With PET-OMat-S+D3(BJ) (machine-learned potential), we obtain for Mg₂KCsSbAs (Imm2) a volume of 31.2 Å^3/atom. Calculations on intermetallic La₃YCo₄ (Imm2) with r2SCAN yield a volume of 22.6 Å^3/atom. With SCAN, we obtain for intermetallic LaPd₄Ag₂ (I4/mmm) a D(E) averaged from about 0.2 eV below to about 0.2 eV above EF of 0.398 states/eV per atom. With PBEsol, we obtain for the strontium calcium magnesium oxide SrCa₂MgO₄ (Cmmm) an effective mass of electrons of 0.59 m0. Calculations on Co3Ag2Ni (C2/m) with rev-vdW-DF2 yield a calculated bandgap of 0.00 eV. With PBEsol, we obtain for WLi₂OF₅ (Cm) a bulk modulus K of 60 GPa. With PBEsol+SOC, we obtain for the strontium calcium ruthenium selenide Sr₂CaRuSe₆ (I4/m) a D(E) averaged from about 0.2 eV below to about 0.2 eV above EF of 0.556 states/eV per atom. With HSE06, we obtain for intermetallic Ti₂W (I4/mmm) (+1.5% isotropic strain within the (001) plane) a volume of 16.7 Å^3/atom. With HISS, we obtain for the tantalum nickel germanide TaNiGe₂ (P4/mmm) (remark: doubtful: the cell is unstable against strain in DFT) a C11 of 115.7 GPa, a C12 of 257.0 GPa, a C13 of 162.7 GPa, a C33 of 240.2 GPa and a C44 of 22.46 GPa. Calculations on In₂B₃N₅ (I-4m2) with PBEsol (remark: doubtful) yield an orientationally averaged electronic relative permittivity εr,∞ of 8.210 and a n_avg (long-wavelength limit, mean over directions) of 2.865. Calculations on intermetallic Pd₄Pt₄Ag (I4/mmm) with EAM (force field) yield a θD from the mean sound velocity of 260.8 K. With PBEsol, we obtain for InAlAsBi (P-4m2) (remark: doubtful: two programs disagree under PBEsol) a c-axis lattice thermal conductivity at room temperature of 2.232 W m⁻¹ K⁻¹. Calculations on the lithium cadmium chloride LiCdCl₃ (Pm-3m) with HSE06 yield a calculated minimum direct energy gap of 4.312 eV. Calculations on iron monoaluminide (Imma) (ε_biax = +3% in the (001) plane, all other strains zero) with r2SCAN yield an average distance from each atom to its closest neighbor of 2.513 angstrom, a minimum first-shell coordination distance d_min of Fe of 2.420 angstrom and a first-shell Fe bond distance (max.) of 3.228 angstrom. With PET-OMAD-S (machine-learned potential), we obtain for the hafnium titanium carbide HfTi₂C (Cmmm) a bulk modulus K of 118 GPa. Calculations on the tantalum ruthenium germanide TaRu₃Ge₂ (P4/mmm) (+1.6% [001] uniaxial strain) with r2SCAN yield a D(E) averaged from about 0.2 eV below to about 0.2 eV above EF of 0.583 states/eV per atom and a stress along the uniaxial loading direction (positive for tension) of 3.338 GPa.